crystal, space group, case, functional, work function Φ [eV]
SrNiSi2, -, "(11-20) film, about 10 Å thick (on the ordered crystal's own axes), with Pt for the outermost Ni", HSEsol, 3.54
La₂GaTe(112̄0) surface, R3̄m, 10.8-Å-thick slab, GGA-PBEsol, 2.73
NbRh₂Zn(100) surface, I4/mmm, 4.0-Å-thick slab, HISS, 4.59
Sc₅GeTe₅(100) surface, C2/m, 18.1-Å-thick slab, HISS, 3.80